Task: estimate the ωB97M-V/SMD//B3LYP-D4 result for the aqueous cleavage of the Ge-Si bond of Ge(OSiH3)2(SiH3)-SiH3 (a cluster model of SiGe under its native oxide) by HF2⁻ (3 further explicit waters, etchant at 1 mol/L, an alternative to the lowest path found, associative path) (remark: this method missed its lab check; rough, as a constrained structure stands in for a saddle; ωB97M-V's barriers for Ge and SiGe are far above those from measured etch rates).
Answer: ΔG‡ at 25 °C (maximum rise in G from the reactants or any prior minimum) 153.3 kJ mol⁻¹

Task: estimate the PBE0-D3(BJ)/SMD//B3LYP-D4 result for the reaction in which H2O2 oxidizes the Si-Si bond of the silicon model cluster Si(OH)3-SiH3 in water (6 additional explicit water molecules, 1 M etchant, stepwise oxidation, alternative to the lowest pathway found) (remark: this method missed its lab check).
Answer: ΔG‡ at 25 °C (maximum rise in G from the reactants or any prior minimum) 87.8 kJ mol⁻¹